{"compound": "Fe3PtNi4", "space_group": "C2/m", "system": "(010) biaxial strain, ε = -3%", "method": "DFT-PBEsol", "largest Fe–ligand distance in the first coordination shell [angstrom]": 2.569, "out-of-plane strain ε_⊥ for the (010) orientation [%]": 3.845}
{"compound": "Ta4V5", "space_group": "I4/mmm", "system": "on the lattice of Ta4Nb5", "method": "SCAN", "density of electronic states g(E) within roughly 0.2 eV on either side of the Fermi level [states/eV per atom]": 1.889}